- tetragonal Pd6S(001) slab (space group P4/mmm, No. 123), slab: large: RPBE oxygen adsorption energy calculated with the RPBE functional 1.44 eV, RPBE-calculated adsorption energy E_ads for OH 1.16 eV, RPBE adsorption energy of O relative to that of OH 0.29 eV